With r2SCAN with half a core hole, we obtain for an O atom (neighbours Ga at 1.88 Å (which has 5 O), Zn at 1.93 Å (4 O), In at 2.13 Å (5 O); 1.88 Å from the defect) at an O vacancy (charge +2; the missing O was bonded to 2 In and 1 Zn; nearest metals Zn at 2.2 Å, In at 2.3 Å, In at 2.9 Å, Ga at 3.0 Å and In at 3.6 Å) in amorphous In-Ga-Zn oxide (In:Ga:Zn = 10:1:1) (1 eV broadening, energy scale calibrated to ZnO's measured peak) (remark: not checked against measurements; a learned potential made the glass) an O K-edge σ_abs at peak 1 of 5 of 1.34 Mb, an O K-edge XANES peak height (absolute cross section, 2nd of 5 peaks) of 0.94 Mb, an oxygen K-edge X-ray absorption cross section at peak 3 of 5 of 0.68 Mb, a cross section at the 4th of 5 maxima in the O K-edge XANES of 0.62 Mb and a cross section at the 5th of 5 maxima in the O K-edge XANES of 0.49 Mb.
With r2SCAN with a full core hole, we obtain for an O atom (neighbours Ga at 1.87 Å (which has 4 O), Ga at 1.89 Å (4 O), Ga at 1.95 Å (5 O)) in amorphous Ga-Zn-O with Ga:Zn = 2:1 (no defects, quench #4, broadening = 1 eV, energy calibrated to expt. ZnO peak) (remark: not checked against measurements; a learned potential made the glass) an O K-edge σ_abs at peak 1 of 2 of 1.21 Mb and an O K-edge XANES peak height (absolute cross section, 2nd of 2 peaks) of 0.95 Mb.
With r2SCAN with a full core hole, we obtain for an O atom (neighbours Ga at 1.87 Å (which has 4 O), Ga at 1.95 Å (6 O), In at 2.07 Å (5 O)) in a-InGaZnO4 obtained at a quenching rate of 3 K ps⁻¹ (no defects, quench #5, broadening = 1 eV, energy calibrated to expt. ZnO peak) (remark: not checked against measurements; a learned potential made the glass) an O K-edge σ_abs at peak 1 of 4 of 1.03 Mb, an O K-edge XANES peak height (absolute cross section, 2nd of 4 peaks) of 0.91 Mb, an oxygen K-edge X-ray absorption cross section at peak 3 of 4 of 0.70 Mb and a cross section at the 4th of 4 maxima in the O K-edge XANES of 0.35 Mb.
With LAK with a full core hole on r2SCAN geometries, we obtain for an O atom (neighbours Ga at 1.80 Å (which has 4 O), Ga at 1.84 Å (3 O); 2.34 Å from the defect) at an O vacancy (charge 0; the missing O was bonded to 3 Ga; nearest metals Ga at 1.2 Å, Ga at 1.7 Å, Ga at 2.6 Å, Ga at 3.1 Å and Ga at 3.1 Å) in amorphous Ga-Zn-O with Ga:Zn = 5:1 (1 eV broadening applied, energy calibrant: measured ZnO peak) (remark: not checked against measurements; a learned potential made the glass; includes a lasting rearrangement of the glass) an O K-edge σ_abs at peak 1 of 4 of 0.84 Mb, an O K-edge XANES peak height (absolute cross section, 2nd of 4 peaks) of 0.95 Mb, an oxygen K-edge X-ray absorption cross section at peak 3 of 4 of 0.45 Mb and a cross section at the 4th of 4 maxima in the O K-edge XANES of 0.41 Mb.
With r2SCAN with a full core hole, we obtain for an O atom (neighbours Ga at 1.83 Å (which has 4 O), Ga at 1.90 Å (5 O), In at 2.11 Å (6 O)) in amorphous In-Ga-O with In:Ga = 1:5 (no defects, quench #5, broadening = 1 eV, energy calibrated to expt. ZnO peak) (remark: not checked against measurements; a learned potential made the glass) an O K-edge σ_abs at peak 1 of 4 of 0.98 Mb, an O K-edge XANES peak height (absolute cross section, 2nd of 4 peaks) of 0.87 Mb, an oxygen K-edge X-ray absorption cross section at peak 3 of 4 of 0.89 Mb and a cross section at the 4th of 4 maxima in the O K-edge XANES of 0.49 Mb.
With LAK with a full core hole on r2SCAN geometries, we obtain for an O atom (neighbours In at 2.04 Å (which has 5 O), In at 2.10 Å (6 O), In at 2.20 Å (5 O), Zn at 2.40 Å (5 O)) in amorphous In-Zn-O with In:Zn = 1:2 (no defects, quench #4, broadening = 1 eV, energy calibrated to expt. ZnO peak) (remark: not checked against measurements; a learned potential made the glass) an O K-edge σ_abs at peak 1 of 5 of 0.78 Mb, an O K-edge XANES peak height (absolute cross section, 2nd of 5 peaks) of 0.68 Mb, an oxygen K-edge X-ray absorption cross section at peak 3 of 5 of 0.66 Mb, a cross section at the 4th of 5 maxima in the O K-edge XANES of 0.68 Mb and a cross section at the 5th of 5 maxima in the O K-edge XANES of 0.38 Mb.
Calculations on an O atom (of a hydroxyl; neighbours Zn at 1.98 Å (which has 4 O), In at 2.15 Å (5 O), Zn at 2.20 Å (4 O); H at 1.004 Å; 1.0 Å from the defect) at interstitial H (charge +1; as a hydroxyl; nearest metals Zn at 2.5 Å, Zn at 2.5 Å, In at 2.6 Å, Zn at 2.9 Å and Zn at 2.9 Å) in amorphous In-Zn oxide (In:Zn = 1:1) (1 eV broadening, energy scale calibrated to ZnO's measured peak) with r2SCAN with a full core hole (remark: not checked against measurements; a learned potential made the glass) yield a height of the only peak in the O K-edge absorption cross-section of 1.57 Mb.
With LAK with a full core hole on r2SCAN geometries, we obtain for an O atom (neighbours Ga at 1.94 Å (which has 5 O), Ga at 1.95 Å (5 O), Ga at 2.15 Å (5 O), In at 2.18 Å (5 O); 2.49 Å from the defect) at an O vacancy (charge 0; the missing O was bonded to 1 In and 2 Ga; nearest metals Ga at 1.5 Å, Ga at 1.5 Å, In at 2.3 Å, Ga at 2.7 Å and Ga at 3.5 Å) in a-In–Ga–Zn–O with cation ratio In:Ga:Zn = 2:3:1 (1 eV broadening applied, energy calibrant: measured ZnO peak) (remark: not checked against measurements; a learned potential made the glass) an O K-edge σ_abs at peak 1 of 2 of 1.22 Mb and an O K-edge XANES peak height (absolute cross section, 2nd of 2 peaks) of 0.84 Mb.
Calculations on an O atom (neighbours Ga at 1.85 Å (which has 3 O), Zn at 1.95 Å (4 O), In at 2.06 Å (6 O); 3.23 Å from the defect) at an O vacancy (charge 0; the missing O was bonded to 3 Ga; nearest metals Ga at 1.4 Å, Ga at 1.6 Å, Ga at 2.1 Å, Ga at 2.8 Å and Ga at 3.4 Å) in a-In–Ga–Zn–O with cation ratio In:Ga:Zn = 1:4:1 (1 eV broadening applied, energy calibrant: measured ZnO peak) with r2SCAN with half a core hole (remark: not checked against measurements; a learned potential made the glass) yield an O K-edge σ_abs at peak 1 of 4 of 1.10 Mb, an O K-edge XANES peak height (absolute cross section, 2nd of 4 peaks) of 0.74 Mb, an oxygen K-edge X-ray absorption cross section at peak 3 of 4 of 0.73 Mb and a cross section at the 4th of 4 maxima in the O K-edge XANES of 0.66 Mb.
With r2SCAN with half a core hole, we obtain for an O atom (neighbours In at 2.10 Å (which has 4 O), In at 2.11 Å (5 O), In at 2.17 Å (5 O); 1.89 Å from the defect) at an O vacancy (charge +2; the missing O was bonded to 2 In and 1 Zn; nearest metals In at 2.4 Å, Zn at 2.6 Å, In at 2.8 Å, In at 3.0 Å and In at 3.1 Å) in amorphous In-Zn-O with In:Zn = 2:1 (1 eV broadening applied, energy calibrant: measured ZnO peak) (remark: not checked against measurements; a learned potential made the glass) an O K-edge σ_abs at peak 1 of 2 of 1.27 Mb and an O K-edge XANES peak height (absolute cross section, 2nd of 2 peaks) of 0.87 Mb.
Calculations on an O atom (neighbours Ga at 1.93 Å (which has 4 O), Zn at 1.94 Å (4 O), Ga at 2.00 Å (3 O), Zn at 2.07 Å (4 O); 1.7 Å from the defect) at an O vacancy (charge 0; the missing O was bonded to 2 Ga and 1 Zn; nearest metals Ga at 1.4 Å, Zn at 1.8 Å, Ga at 2.0 Å, Zn at 3.1 Å and Zn at 3.2 Å) in amorphous Ga-Zn oxide (Ga:Zn = 1:1) (1 eV broadening, energy scale calibrated to ZnO's measured peak) with LAK with a full core hole on r2SCAN geometries (remark: not checked against measurements; a learned potential made the glass) yield an O K-edge σ_abs at peak 1 of 3 of 1.05 Mb, an O K-edge XANES peak height (absolute cross section, 2nd of 3 peaks) of 1.06 Mb and an oxygen K-edge X-ray absorption cross section at peak 3 of 3 of 0.54 Mb.
Calculations on an O atom (neighbours In at 2.10 Å (which has 5 O), In at 2.15 Å (5 O), In at 2.17 Å (6 O), In at 2.18 Å (6 O)) in amorphous-phase In2O3 (no defects, quench #6, broadening = 1 eV, energy calibrated to expt. ZnO peak) with LAK with a full core hole on r2SCAN geometries (remark: not checked against measurements; a learned potential made the glass) yield an O K-edge σ_abs at peak 1 of 4 of 1.22 Mb, an O K-edge XANES peak height (absolute cross section, 2nd of 4 peaks) of 0.58 Mb, an oxygen K-edge X-ray absorption cross section at peak 3 of 4 of 0.63 Mb and a cross section at the 4th of 4 maxima in the O K-edge XANES of 0.40 Mb.